The (110) face of LaCu2SnSb (lanthanum copper tin antimonide) (space group P4/nmm) (thickness t = 8.8 Å) was studied in r2SCAN+SOC (remark: doubtful: the cells may differ in a second way, such as a distortion that only some of them made, so their differences needn't come from the stated change), where its work function equals 3.83 eV.